Simulation summary

Crystal, Symmetry, System, Method, Average volume per atom [Å³ per atom]
Si₂GeSn, "P3m1, #156", pressurized to 0.5 GPa, optB88-vdW, 24.5
TiSiC2, P-4m2, at 10 GPa, r2SCAN meta-GGA, 11.2